DFT results

According to r2SCAN, Zr2Zn3 (Fdd2) has a formation energy of -0.29 eV atom⁻¹.

According to r2SCAN, MnNi9Si2 (P4/mmm) has a real relative permittivity (n² − k²) at 633 nm of -9.3 and a dielectric loss factor ε″ at 633 nm wavelength of 28.

At the r2SCAN level, Pd14Te (P-1) shows a Fermi-level density of states of 1.15 per eV per atom.

According to r²SCAN+U+rVV10 shifted to the HSE06 gap, CrCl2F (No. 71) has a refractive index n along [100] at λ = 589 nm of 2.12, a RI at 589 nm (along b) of 1.72 and a refractive index at 589 nm for light polarized along c of 2.01.

According to r2SCAN, MgIrPtIn (No. 216) has a Fermi-level density of states of 0.47 per eV per atom.

According to r2SCAN, NiRh2Zn (I-4m2) has a Fermi-level density of states of 0.87 per eV per atom.

According to r²SCAN+rVV10, CsHgInI4 (No. 11) has an atomic volume of 45.3 Å^3/atom.

According to r²SCAN+U, RaMn(CO3)F2 (P63/m) has a NN C–O separation of 1.28 angstrom, a NN Mn–F separation of 2.06 angstrom and a NN Ra–F separation of 2.91 angstrom.

At the r²SCAN+rVV10 level, C4H10Cl4MoO2 (No. 9) shows an average atomic basin volume of molybdenum from Bader analysis of 12.2 Å³, an average atomic basin volume of hydrogen from Bader analysis of 6.2 Å³, an average atomic basin volume of carbon from Bader analysis of 8.3 Å³, an average atomic basin volume of oxygen from Bader analysis of 10.8 Å³ and an average atomic basin volume of chlorine from Bader analysis of 31.8 Å³.

According to r2SCAN, Ta3Fe3N (Fd-3m) has a NN Ta–N separation of 2.15 angstrom and a nearest-neighbour Fe–Fe distance of 2.45 angstrom.

According to r²SCAN+rVV10, HgSe (P63/m) has a Fermi-level density of states of 0.008 per eV per atom.

At the r2SCAN level, HfTaAu (No. 129) shows a DOS at EF with SOC of 0.75 per eV per atom.